First-principles data

[rev-vdW-DF2] Ru(C2H5)Cl(CO)3 + H → RuCl(CO)3 + C2H6 reaction with all species adsorbed on Ru(0001) (remark: this method missed its lab check; a ligand is bound by another atom than usual): activation barrier from the separately adsorbed reactants = 1.18 eV